DFT results

formula & system & theory & remark & result \\
\hline
ZrCl4 on amorphous Si3N4 (4.3 NH2 and 4.3 NH per nm²) & associative (non-dissociative) adsorption at 0.86 nm⁻² & r2SCAN+rVV10 & one small patch, and a learned potential made the glass; the surface is metastable, as it has a lower form & deformation energy of the substrate 0.80 eV; adsorbate deformation energy 2.13 eV; interaction term of the adsorption energy, with adsorbate and surface in their deformed geometries -5.01 eV; E_ads,nl (nonlocal dispersion part of the adsorption energy) -0.54 eV; change in zero-point vibrational energy on adsorption 0.02 eV; highest harmonic wavenumber of the adsorbate 382 cm^-1 \\
amorphous In-Ga-Zn-O (In:Ga:Zn = 1:1:4) & O atom (bonded to 2 Ga and 1 Zn; 1.94 Å from the defect) at an O vacancy (charge +2; the missing O was bonded to 1 In, 1 Ga and 2 Zn; nearest metals Ga at 2.0 Å, Zn at 2.1 Å, Zn at 2.6 Å, In at 2.7 Å and Zn at 3.2 Å) & LAK on r2SCAN geometries & such values missed their lab check; a learned potential made the glass; includes a lasting rearrangement of the glass & oxygen-17 quadrupolar coupling C_Q 6.09 MHz \\
(2×2)-O_hcp/Ru(0001) at θ_O = 0.25 & C atom (bonded to H, O and C, and to Ru of the surface) of intact adsorbed butanal, adsorbed at an areal density of 0.99/nm² & r2SCAN+rVV10 & - & bond length d(C-H) 1.10 Å; bond length d(C-O) 1.40 Å; length of the C–C bond 1.52 Å; carbon–ruthenium bond distance to the surface 2.14 Å; vertical position with respect to the top non-H surface atom prior to adsorption 0.9 Å \\
single Ga impurity in hydrogenated a-SiC with 42% H & charge state 0, averaged over the lowest-energy site in each cell & r2SCAN & the glass is a bond-switching model & net spin moment 1 μ_B \\
gaseous GaMe3(PMe3)⁺ & doublet, cation of: trimethyl(trimethylphosphine)gallium & ωB97X-D3(BJ) & - & shortest center-to-ligand Ga-C distance 1.952 Å; longest Ga(center)–C(ligand) distance 2.447 Å; internuclear separation R(Ga–P) 2.404 Å; smallest C–Ga–C valence angle 97 degrees; widest C–Ga–C angle 135 degrees; smallest carbon–gallium–phosphorus angle 96 degrees \\
neon–silver neutral-atom pair in isolation & pair energy minus the sum of the isolated-atom energies, lowest state found & scalar-relativistic ωB97M-V & not checked against measurements & potential energy of interaction with the atoms 0.2 Å apart 8724.1 eV; potential energy of interaction with the atoms 0.25 Å apart 5367.5 eV; potential energy of interaction with the atoms 0.3 Å apart 3508.9 eV; potential energy of interaction with the atoms 0.35 Å apart 2425.0 eV; potential energy of interaction with the atoms 0.4 Å apart 1745.9 eV; potential energy of interaction with the atoms 0.45 Å apart 1273.1 eV \\
elementary step MoO(NH3)Cl4* → MoOCl4* + NH3* on the Mo/N termination of β-Mo2N(001) & - & r2SCAN+rVV10//rev-vdW-DF2 & this method puts whole depositions too far uphill; the program warned about an electronic state & reaction energy for separately adsorbed reactants and products -1.55 eV \\
wet-etch step in which HF in water breaks the Si-Ge bond of the SiGe cluster model SiH3-GeH3 & extra explicit waters: 3, etchant: 1 M, mechanism: associative & DLPNO-CCSD(T)/CBS//B3LYP-D4 plus ωB97M-V/SMD solvation & this method missed its lab check & ΔGRC relative to isolated reactants (T = 25 °C) 31.0 kJ mol⁻¹; free energy of activation from the separated reactants to the first transition state at 25 °C (Si–F bond formation with 2 hydrogen transfers) 90.0 kJ mol⁻¹; G_rel of the intermediate (adduct, 25 °C, separated reactants as reference) 88.9 kJ mol⁻¹; Gibbs energy change from the separated reactants to transition state 2 (Si–Ge bond scission accompanied by 2 hydrogen transfers) at 25 °C 95.4 kJ mol⁻¹; ΔG(separated reactants → product complex) at 25 °C -43.6 kJ mol⁻¹ \\